Calculations on decohesion at a (111) layer of interstitial hydrogen atoms in Cu (No. 225) (hydrogen sheet concentration 36.17/nm², equivalent to 2 in each primitive planar cell, neutral supercell, to be split at an interlayer distance of 2.06 Å, H in the still intact crystal) with DFT (r2SCAN) (remark: the guests by themselves already part the crystal; on a coarser k-mesh) yield a dilation normal to the plane of the sheet of 2.07 Å.